Computed values

r2SCAN+rVV10 run on anatase TiO2 with 1 Bi for Ti and 1 F for O in 16 formula units, lowest arrangement found, stress-free, space group P1 (remark: not checked against measurements) finished: smallest lattice constant = 3.781 angstrom, length of the second-longest cell vector = 3.802 angstrom, longest unit-cell edge = 9.850 angstrom, Vf.u. = 35.41 Å³, maximum displacement from an ideal lattice site = 0.75 angstrom